Computed values

We ran r2SCAN+U on monoclinic Tl2UPuBr8 (space group P2/m, #10) and found that its formation energy is -1.55 eV per atom.
When monoclinic NiPS (space group P21/c, #14) is calculated with r2SCAN, the formation energy is -0.42 eV per atom.
When rhombohedral KSb2O4H2Te2 (space group R-3, #148) is calculated with r2SCAN, the formation energy is -1.14 eV per atom.
When trigonal FeCu3Al6 (space group P3m1, #156) is calculated with r2SCAN, the formation energy is -0.23 eV per atom.
We ran r2SCAN on AgIn2 (space group Fm-3m) and found that its formation energy is -0.07 eV per atom.
We ran r2SCAN+rVV10 on monoclinic Ca3In2Br8 (space group C2/m, #12) and found that its formation energy is -1.78 eV per atom.
When monoclinic Co4MnS8 (space group C2/m, #12) is calculated with r2SCAN, the formation energy is -0.53 eV per atom.
We ran r2SCAN on tetragonal Sr2Ag4Sn3Sb (space group P-4m2, #115) and found that its formation energy is -0.37 eV per atom.
When rhombohedral La6RuRhIr2 (space group R3, #146) is calculated with r2SCAN, the formation energy is -0.59 eV per atom.
When tetragonal La2Ir4InSi3 (space group P-4m2, #115) is calculated with r2SCAN, the formation energy is -0.94 eV per atom.
We ran r2SCAN on tetragonal Zr2CoRu (space group P4/mmm, #123) and found that its formation energy is -0.50 eV per atom.
When Pt2Cu5 (space group C2/c) is calculated with r2SCAN, the formation energy is -0.12 eV per atom.
When monoclinic ZrNb5C4 (space group C2/m, #12) is calculated with r2SCAN, the formation energy is -0.63 eV per atom.
We ran r2SCAN on rhombohedral Ba2PuHfO6 (space group R-3, #148) and found that its formation energy is -3.47 eV per atom.
When Mg2Rh3Ga (space group P4/mmm) is calculated with r2SCAN, the formation energy is -0.63 eV per atom.
When triclinic Sb2(HPO3)3 (space group P-1, #2) is calculated with r2SCAN, the formation energy is -1.61 eV per atom.
We ran r2SCAN on Cs2Rb3PuO6 (space group C2/m) and found that its formation energy is -2.04 eV per atom.
When Ti3IrAl2C (space group Fd-3m) is calculated with r2SCAN, the formation energy is -0.91 eV per atom.
When C6H6CdN4 (space group P-1) is calculated with r2SCAN+rVV10, the formation energy is 0.04 eV per atom.
We ran r2SCAN+rVV10 on WTe3 (space group P21/c) and found that its formation energy is -0.01 eV per atom.
We ran r2SCAN on tetragonal CaMnPH (space group P4/nmm, #129) and found that its formation energy is -0.91 eV per atom.
When Mg5PdGa4 (space group P4/mmm) is calculated with r2SCAN, the formation energy is -0.25 eV per atom.
We ran r2SCAN+rVV10 on triclinic C15H23AlSi (space group P-1, #2) and found that its formation energy is -0.09 eV per atom.
We ran r2SCAN on orthorhombic Y3AlSi2 (space group Pnma, #62) and found that its formation energy is -0.73 eV per atom.